DFT results

HSE06 on r2SCAN geometries gives the recoil ejection of HfF from the surface of initially bare amorphous HfO₂ surface with O replaced by 2 F (2.5 per nm²) (collective outward-normal kick to HfF, 2 Hf-O and 2 Hf-F surface bonds, Hf 1.83 Å below the highest atom, 1.19 nm² cell, 0 K) (remark: not checked against measurements; a learned potential made the glass) a single-point removal energy of neutral HfF with no geometry optimization of 19.74 eV.